With HSE06-D3(BJ)//r2SCAN+rVV10, we obtain for MoCl5 adsorbed on a full inhibitor layer of iodoethane (bound by EtI + H* → C2H5* + HI; 4.5 per nm²) on amorphous Al2O3 surface with an OH density of 7.2 nm⁻² (1.11 nm² cell) (remark: not checked against measurements; one patch of a glass that a learned potential made; the slab has a lower form) a molecular adsorption energy, E(surface + molecule) − E(surface) − E(molecule) of -1.29 eV.
Calculations on HfCl4 adsorbed on a full inhibitor layer of 3-hexyne (bound by hexyne + H* → C6H11*; 2.7 per nm²) on amorphous TiO2 surface with an OH density of 4.1 nm⁻² (1.46 nm² cell) with rev-vdW-DF2//r2SCAN+rVV10 (remark: not checked against measurements; one patch of a glass that a learned potential made) yield a molecular adsorption energy, E(surface + molecule) − E(surface) − E(molecule) of -1.58 eV.